First-principles data

Calculations on In–P bond scission in InCl2(H2O)-PH2, a molecular model of InP, via acidic hydrolysis with H3O⁺ in water (3 further explicit waters, etchant at 1 mol/L, hydrolysis) with PBE0-D3(BJ)/SMD//B3LYP-D4 (remark: this method missed its lab check; includes the metal's uptake of water; the metal may hold too few waters) yield a Gibbs free energy of association of the separated reactants into the reactant complex at 25 °C of 20.1 kJ mol⁻¹, a free energy of TS1 (H transfer) relative to isolated reactants at 25 °C of 62.2 kJ mol⁻¹, a free energy ΔG of the uncleaved intermediate (no group other than water added to the metal) measured from the separate reactants at 25 °C of 16.5 kJ mol⁻¹, a ΔG of TS2 vs. separated reactants (In–P cleavage, 25 °C) of 34.9 kJ mol⁻¹ and a ΔG(separated reactants → product complex) at 25 °C of 28.0 kJ mol⁻¹.
With transition-state theory on optB88-vdW//r²SCAN+rVV10, we obtain for the reaction [C4H9S]* + HfCp2Cl2 → Cl* + [C4H9S]Hf(C5H5)2Cl (HfCp2Cl2 = dichlorobis(cyclopentadienyl)hafnium) at a full inhibitor layer of butanethiol (bound by BuSH + OH* → C4H9S* + H2O; 3.3 per nm²), less one molecule per cell, on amorphous HfO2 with 6.7 OH/nm² (1.19 nm² cell, gas at 10 Pa) (remark: not checked against measurements; from a constrained structure, not a true saddle; in the adsorbed product the ligand only bridges to the surface; one patch of a glass that a learned potential made; the constraint may raise the top; the products lie above the transition state; with estimated vibrations) a log10 of the site-normalised net rate (s⁻¹) at 150 °C, parallel reactions not considered of -2.6, a log10 of the site-normalised net rate (s⁻¹) at 250 °C, parallel reactions not considered of -1.2 and a log10 of the site-normalised net rate (s⁻¹) at 350 °C, parallel reactions not considered of -0.6.
Calculations on one impact of a neutral 48 eV Ar atom on graphite(0001) (incident along the normal, on a line that passes 0.70 Å from C at the top and 0.72 Å from C at the top, slab at 0 K, at the moment of the greatest force on the projectile) with r²SCAN (remark: not checked against measurements; one trajectory, not a mean) yield a potential energy relative to the slab at rest and the projectile at infinity of 21.10 eV.
Calculations on the gas-phase reaction Ga(triaz) → Ga + triaz (triaz: 1,3-diisopropyltriazenido) with ωB97M-V//PBE0-D3(BJ) in PySCF (remark: not checked against measurements; unsure, as CCSD(T) disagrees) yield an enthalpy of bond dissociation at 298 K of 339.2 kJ mol⁻¹.
Calculations on an O atom (bonded to 3 In and 1 Zn; 3.67 Å from the defect) at interstitial H (charge -1; as a hydroxyl; nearest metals Zn at 2.4 Å, In at 2.6 Å, Zn at 2.6 Å, In at 2.7 Å and Zn at 2.9 Å) in amorphous mixed oxide of indium, gallium and zinc in the atomic proportions 5:1:3 with LAK on r²SCAN geometries (remark: such values missed their lab check; a learned potential made the glass; it may ionize in a larger cell; metals trap two of the electrons, and in HSE06 such forms are almost never as stable as charge +1; includes a lasting rearrangement of the glass) yield an oxygen-17 quadrupolar coupling C_Q of -2.23 MHz.
Calculations on a Sb atom (in C6H19N3Sb; bonded to 3 N, and to O of the surface) of reacted Sb(NMe2)3 (turned into C6H19N3Sb (with H from the slab, on O)) on α-cristobalite SiO2(101) with 4.9 single silanols per nm² (coverage 0.61 per nm²) with r²SCAN on r²SCAN+rVV10 geometries (remark: other products may be lower; less sure, as electrons probably drifted into a level that the hole pulls down) yield a final-state partial charge on Sb from Bader analysis, including the charge of the core hole of 1.94 e and a Bader electrons gained by the adsorbate upon core-hole creation (overestimates the charge transfer) of 0.16.
Calculations on the Zn_Ga-Zn_Ga associate in InGaZnO4 (indium gallium zinc oxide) (No. 10) (Ga and Zn ordered in rows, charge 0, spin 1, about C2h symmetry, nucleus: Zn with 4 O at 1.93 to 2.01 Å, part of the defect, 2.01 Å from the atom with the most spin, mean of 2 alike) with HSE yield a N↑ − N↓ in the atom's Voronoi cell of 0.018 electrons, an atomic s spin population ρs (PAW sphere) of -0.010 electrons, a site-projected net spin of p character (PAW sphere) of -0.013 electrons and a d-orbital spin population in the atom's PAW sphere of 0.040 electrons.
Calculations on an O atom (bonded to 1 Ga and 2 Zn; 3.39 Å from the defect) at an O vacancy (charge 0; the missing O was bonded to 2 Ga and 1 Zn; nearest metals Ga at 1.4 Å, Ga at 1.6 Å, Zn at 1.7 Å, Zn at 3.3 Å and Zn at 3.4 Å) in amorphous Ga-Zn mixed oxide with a molar Ga-to-Zn ratio of 1:5 with r²SCAN (remark: such values missed their lab check; a learned potential made the glass) yield an oxygen-17 quadrupolar coupling C_Q of 3.52 MHz and a quadrupole asymmetry parameter η of 0.76.
With RPBE on rescaled r²SCAN geometries, we obtain for a free-standing (110) slab, 0.68 nm thick, of Ir (iridium) (No. 225) (5 atomic layers, with 9.5 H atoms/nm² adsorbed in an ordered layer on the top face, 300 K, current along [001]) (remark: not checked against measurements; functionals differ widely on its moments) a ballistic electrical conductance per unit width with a rigid -0.2 eV shift of the Fermi level of 9.02 G₀/nm, a ballistic electrical conductance per unit width with a rigid -0.1 eV shift of the Fermi level of 10.1 G₀/nm, a ballistic electrical conductance per unit width with a rigid +0.1 eV shift of the Fermi level of 9.47 G₀/nm and a ballistic electrical conductance per unit width with a rigid +0.2 eV shift of the Fermi level of 9.82 G₀/nm.
Calculations on a free-standing (001) slab of polar orthorhombic (Pca21) Hf0.5Zr0.5O2 with 6 cation layers (polar axis c, Hf and Zr in alternate planes, bare, faces named by its polarization as cut) with r²SCAN+rVV10 (remark: not checked against measurements; the film left that phase as it relaxed, and what it became depends on the search) yield an interlayer spacing between cation layers 1 and 2 (numbered from the positively polarized surface) of 2.720 Å, an interlayer spacing between cation layers 2 and 3 (numbered from the positively polarized surface) of 2.635 Å, an interlayer spacing between cation layers 3 and 4 (numbered from the positively polarized surface) of 2.649 Å, an interlayer spacing between cation layers 4 and 5 (numbered from the positively polarized surface) of 2.653 Å and an interlayer spacing between cation layers 5 and 6 (numbered from the positively polarized surface) of 2.659 Å.
With optB88-vdW//rev-vdW-DF2, we obtain for the decomposition of adsorbed SiF4 to adsorbed SiF3 and adsorbed F on silicon-terminated tetragonal MoSi2(112) with 14.5 preadsorbed fluorine atoms per square nanometer (1.24 nm² cell) (remark: the same calculation in rev-vdW-DF2 missed its lab check on clean surfaces' barriers; the layer has a lower arrangement that the search missed; the surface itself rearranges; counts from the reactant's rearranged layer; the top may be too high, as its layer is in a higher form than the reactant's; may include a further rebuilding of the surface; only an estimate, as no saddle converged) an apparent activation barrier, referenced to the gas-phase reactant of 2.88 eV and a ΔEa,app (covered − clean), with gas-phase reference states of 2.37 eV.
Calculations on cyclo[C(CH(CH2)(CH3))CHCC(CH3)(O)CHCH]_ad + O_ad → cyclo[C(CH(CH2)2)CHCC(CH3)(O)CHCH]_ad + OH_ad on the (10-15) surface of Ru with rev-vdW-DF2 (remark: not checked against measurements) yield a ΔE of reaction with adsorbates at infinite separation of 0.42 eV.
Calculations on gaseous GeEt⁺ (singlet, cation of: ethylgermanium) with ωB97X-D3(BJ) yield a Ge partial atomic charge (Hirshfeld) of 0.78 e and a net Hirshfeld charge on the Et ligand of 0.22 e.
Calculations on Si adatom layer on Si-terminated Mo5Si3(110) (1.01 nm² cell) with optB88-vdW//rev-vdW-DF2 (remark: not checked against measurements; at best metastable in rev-vdW-DF2; lies above a mixture of thinner and denser layers in rev-vdW-DF2) yield an average formation energy per adsorbate at a coverage of 15.9 nm⁻², relative to gas-phase SiH4 and H2 of 0.03 eV.
Calculations on a Zn atom (bonded to 4 O; 3.71 Å from the defect) at interstitial H (charge +1; as a hydroxyl; nearest metals Zn at 2.2 Å, Zn at 2.4 Å, Zn at 2.5 Å, Ga at 2.5 Å and In at 2.7 Å) in amorphous mixed oxide of indium, gallium and zinc in the atomic proportions 1:1:2 with r²SCAN (remark: not checked against measurements; a learned potential made the glass; without the cell's charged background, about 0.2 eV higher per unit of positive charge; with the core hole its sign may differ) yield a ΔEB(Zn 1s, initial state) with respect to the pristine-film Zn average of -0.07 eV and a defect-induced initial-state shift in the Zn 1s binding energy of the same atom of 0.24 eV.
With ωB97M-V/SMD//B3LYP-D4, we obtain for the aqueous cleavage of the Si-O bond of SiF3-OSi(OH)3 (a cluster model of SiO2) by water (helped by NH4⁺) (3 further explicit waters, etchant at 1 mol/L, associative path) (remark: this method missed its lab check) a Gibbs free energy of association of the separated reactants into the reactant complex at 25 °C of 19.7 kJ mol⁻¹, a relative Gibbs energy of TS1 (Si-O formation, 25 °C, separated reactants taken as zero) of 27.0 kJ mol⁻¹, a ΔG for forming the first intermediate, an adduct, from the separate reactants at 25 °C of 17.6 kJ mol⁻¹, a free energy of the hydrogen-transfer transition state TS2 with respect to the isolated reactants at 25 °C of 21.0 kJ mol⁻¹, a second-intermediate free energy referenced to the free reactants (adduct, 25 °C) of 11.7 kJ mol⁻¹ and a G_rel of the 3rd TS (H transfer, T = 25 °C, zero at separated reactants) of 33.4 kJ mol⁻¹.